| Crystal | Space group | System | Method | Remark | Result |
|---|---|---|---|---|---|
| Al3As2Sb | P1 | Sn incorporated on the Al sublattice (site 4 of 6), 1/12 substitution | r2SCAN meta-GGA | - | lattice constant a 4.198 Å; lattice constant b 7.168 Å; lattice constant c 10.95 Å; mean distance from the doped site to its 4 nearest neighbours 2.739 Å; change in volume per atom 1.855 % |
| La3Al4GaSnO14 | C2 | - | MACE-MPA-0 (machine-learned potential) | - | volume 13 Å³ per atom |
| CaMg2AsP | Cmmm | - | DFT (PBEsol) | - | energy of formation -0.7 eV per atom |
| intermetallic FePt2Zn | P4/mmm | (110) face, 3.9 Å slab | HSE06 hybrid DFT | doubtful | spin polarisation near the Fermi level -26.99 % |